Computed values

CdHg₂ZnS₄ (cadmium mercury zinc sulfide) in R3m
functional: PBEsol
average volume per atom: 23.6 Å³ per atom

Mg-Ru-Al compound MgRuAl in Pmmm
functional: MACE-MPA-0 (machine-learned potential)
average volume per atom: 18.5 Å³ per atom

Ca2TeO in P4/mmm
functional: HSE06
average volume per atom: 24.7 Å³ per atom

Al₃AsGaSb₃ in R3m, -1.5% uniaxial strain along [1-100]
functional: PBEsol
average volume per atom: 27.2 Å³ per atom

CaAg2GeS4 in I222, +0.75% uniaxial strain along [100]
functional: SevenNet-0 (machine-learned potential)
average volume per atom: 22.3 Å³ per atom

AgCuGa2 in Pmm2
functional: PBEsol
average volume per atom: 15.0 Å³ per atom

MgCd3STe3 in P3m1
functional: LDA
average volume per atom: 30.8 Å³ per atom

SnS2 in I4/mcm
functional: r2SCAN+SOC
average volume per atom: 22.6 Å³ per atom